Simulation summary

| Compound | Space group | Case | Theory | Shortest wavelength with anomalous dispersion in a waveguide [nm] |
|---|---|---|---|---|
| Sc2Hf5O13 | R3 | - | MPB, on r²SCAN with the gap of HSE06 | 514 |
| Be2Ga6Sn3B2O20 | P-1 | - | MPB, on r²SCAN with the gap of HSE06 | 576 |
| K2Cu2TiS4 | P42/mcm | gap: HSE06 | MPB, on r²SCAN+rVV10 with the gap of HSE06 | 842 |
| CdZnS2 | R3m | - | MPB, on r²SCAN with the gap of HSE06 | 765 |